Simulation summary

initially bare amorphous InGaZnO₄ surface with O replaced by 2 F (3.4 per nm²), recoil ejection of ZnF from the surface, kick along the outward normal to the group ZnF as a whole with ligands that it shared with its neighbours, which has 2 Zn-O, 2 Zn-F and 1 F-Ga bonds to the surface and whose Zn lies 1.20 Å below the highest atom, 1.16 nm² cell at 0 K by r2SCAN molecular dynamics (remark: not checked against measurements; a learned potential made the glass) => outward kinetic energy left to the ZnF2 once it has escaped (estimated after a recoil of 12.54 eV) 5.16 eV